DFT results

Q: What does DFT-LDA give for IrTl<sub>2</sub>SbO<sub>8</sub> in Cmmm (remark: doubtful: it includes the strain energy of another functional's geometry)?
A: The ΔH<sub>f</sub> is -1.09 eV per atom.